Compound; Symmetry; System; Method; Remark; Result
ScZrIn; I4mm; (100)-oriented surface, 4.9 Å thick layer; MACE-MPA-0 (machine-learned potential); -; γ_surf 1.37 J m⁻²
CsAlF4; P-62m; Al-site Hg, 1 out of 6; DFT-r2SCAN; -; "net spin magnetization integrated over the cell 1 Bohr magnetons; largest on-site spin moment 0.335 Bohr magnetons"
SrAgAlGa5; P4mm; -; DFT-PBEsol; -; "DOS near EF (about ±0.4 eV) 0.286 states/eV per atom; highest phonon frequency at q = 0 for the cell used in the calculation 310.5 cm-1"
AsP3; Pm; sheet, 1 layer; DFT (LDA); doubtful; IP 5.73 eV